First-principles data

Calculations on HfPt2Se5Te (Cm) with r2SCAN+rVV10 yield an average nearest-neighbor distance at the 8-coordinate Hf site of 2.882 angstrom.